Computed values

With DFT-r2SCAN, we obtain for the 24 In atoms in a-InGaZnO₄ model prepared by cooling at 3 K/ps (undefected host, quenched structure no. 2) (remark: such values missed their lab check, which had only other elements; a learned potential made the glass) an absolute indium-115 quadrupolar coupling C_Q averaged over all indium atoms of 213 MHz, a mean indium-115 quadrupolar coupling magnitude C_Q for the 10 atoms with 5 oxygen nearest neighbours of 208 MHz and a mean indium-115 quadrupolar coupling magnitude C_Q for the 11 atoms with 6 oxygen nearest neighbours of 198 MHz.